Compound; Symmetry; Functional; Magnetic moment [Bohr magnetons per atom]
LiHgZn; Pnma; r2SCAN meta-GGA; 0.00
LiTaMoO6; P31c; DFT-LDA; 0.00
LaMg2Si2; P4/mmm; r2SCAN meta-GGA; 0.00
tetragonal Sn2Mg4CaGe; P4/mmm, #123; r2SCAN meta-GGA; 0.00
trigonal Ba4Sb3Te5F7; P3m1, #156; r2SCAN+rVV10; 0.00
tetragonal InHgNb4Ti2; P4/mmm, #123; r2SCAN meta-GGA; 0.00
orthorhombic AuRb2ICl6; Cmmm, #65; r2SCAN+rVV10; 0.00
rhombohedral Ge2SbTe3Cl; R3m, #160; r2SCAN+rVV10; 0.00
Ca2Pt2Hg; Immm; r2SCAN meta-GGA; 0.00
tetragonal Al4PtIr2Rh; P4/mmm, #123; r2SCAN meta-GGA; 0.00
CsN3S3; R3m; r2SCAN meta-GGA; 0.00
monoclinic (NS2)(AsF6) (dithionitronium hexafluoroarsenate); C2/m, #12; r2SCAN+D4; 0.00
AlPBr4Cl4; P-4m2; r2SCAN+D4; 0.00
orthorhombic Na2HPO4 (dibasic sodium phosphate); Pmn21, #31; r2SCAN meta-GGA; 0.00
ThNBr; P4/nmm; optB86b-vdW; 0.00
tetragonal SnCd2K2As; P4mm, #99; r2SCAN meta-GGA; 0.00
HgTaS2; P-6m2; DFT-LDA; 0.00
monoclinic Bi2YLi3Se2S4; C2/m, #12; r2SCAN+D4; 0.00
orthorhombic Ga(NH3)H3 (ammonia gallane); Cmc21, #36; HSE06+D3; 0.00
vacancy-ordered double perovskite rubidium hexabromoplatinate(IV); -; r2SCAN meta-GGA; 0.00
CsLiBaH4; I4mm; r2SCAN meta-GGA; 0.00
tetragonal Ga5Zr11; I422, #97; DFT (PBE); 0.00
Ba2(OH)3I; P-62m; r2SCAN+rVV10; 0.00
orthorhombic Re2Si; Pnma, #62; r2SCAN meta-GGA; 0.00
Cd2(BF4)As; P212121; r2SCAN+rVV10; 0.00
monoclinic MoNbRbO6; Cm, #8; r2SCAN meta-GGA; 0.00
WRe2Se4; P-1; r2SCAN meta-GGA; 0.00
orthorhombic Sn4Mo3Y2; Immm, #71; DFT (PBEsol); 0.00
Y5NiPb3; P63/mcm; r2SCAN meta-GGA; 0.00
LaBiMoO6; Pcca; r2SCAN meta-GGA; 0.00
orthorhombic Li2KP; Pmmn, #59; r2SCAN meta-GGA; 0.00
hexagonal ZnMgLa; P-62m, #189; DFT (PBEsol); 0.00